Calculated properties

CaCeCu2O4 [C2/m, monoclinic], temperature: 300, grain: 50 / HSE06 hybrid DFT / largest eigenvalue of the κl tensor at 300 K (HSE06 + BTE): 18.33 W/(m K) / orientation-averaged phonon thermal conductivity at 300 K excluding phonon-isotope scattering (BTE with the HSE06 hybrid functional): 12.65 W/(m K) / 4-phonon scattering normalised by total scattering for heat-transporting modes at 300 K (phonon Boltzmann equation, HSE06 hybrid DFT): 7.1 % / Λ at κ_cum/κL = 0.5 (HSE06 phonon BTE, 300 K): 94.8 nm / phonon thermal conductivity along a at 300 K from the BTE with HSE06 force constants: 18.09 W/(m K) / phononic thermal conductivity κph parallel to the crystallographic b axis at 300 K from the BTE at the HSE06 level: 10.76 W/(m K)
LiVF6 [R-3], temperature: 300 / Boltzmann equation in r2SCAN / ⟨Γ/ω⟩ (phonon BTE, r2SCAN, 300 K): 10.60 %
KGeSb [P63mc, hexagonal] / r2SCAN+rVV10 / incompressibility: 31 GPa
AgGaSi2P4 [I-4, tetragonal] / r2SCAN+rVV10 / cell volume per atom: 19.4 A^3/atom
Sr4Si4C3 [P21, monoclinic], temperature: 300 / Boltzmann equation in PET-MAD, on a structure that the potential relaxed and DFT didn't / mode-averaged relative phonon linewidth ⟨Γ/ω⟩ (MLFF + BTE, 300 K): 4.36 % / ratio of coherences' conductivity κC to total lattice thermal conductivity at 300 K (Boltzmann equation, machine-learned force field): 29.81 % / four-phonon scattering fraction for heat-carrying phonons at 300 K (BTE, MLIP): 13.4 % / Λ at κ_cum/κL = 0.5 (MLP-based phonon BTE, 300 K): 9.0 nm
PrNdTe2 [P4/mmm, tetragonal] / r2SCAN+rVV10, for the best-conducting or the mean polarisation (remark: above a zero of ε1 at 2.09 eV that is too damped to count) / lowest plasmon energy (best-conducting or mean polarization): 10.31 eV
Hg3SeS2 [Pnma, orthorhombic] / r2SCAN+rVV10 / calculated band gap: 0.14 eV
ZnBe2Te3 [I-4m2, tetragonal] / r2SCAN meta-GGA / r2SCAN-calculated ε_inf: 7.19
Mg8CuAg7Sb8 [F-43m] / r2SCAN+rVV10 / density: 6.16 g/cm3 / E_hull (compound itself excluded from the hull): 21 meV per atom / cohesive energy of the solid: 2.89 eV atom⁻¹ / total density of states (TDOS) at EF: 0.11 per eV per atom
Ca6NbO8 [Cmmm] / r2SCAN meta-GGA / density: 3.64 g/cm3 / E_hull (compound itself excluded from the hull): 91 meV per atom / cohesive energy of the solid: 5.88 eV atom⁻¹
Na2Ca2N [R-3m] / r2SCAN+rVV10 / shear modulus μ: 10 GPa / E: 25 GPa
Li2BeSiO4 [Pc], (032) surface / r2SCAN meta-GGA (remark: may be polar) / surface formation energy: 1.04 J m⁻²